First-principles data

PET-OMAD-S+D3(BJ) (machine-learned potential) run on HfZr2TiO8 in Cmm2, -1.5% biaxial strain in the (001) plane finished: volume = 11.6 Å³/atom
GGA-PBEsol run on Mg3CdZn2Te6 in P3m1 finished: volume = 31.7 Å³/atom
BLYP run on In5AlAs6 in Cm finished: volume = 30.5 Å³/atom
GGA-PBEsol run on Cs2AuCuO2 in C2/m finished: volume = 27.4 Å³/atom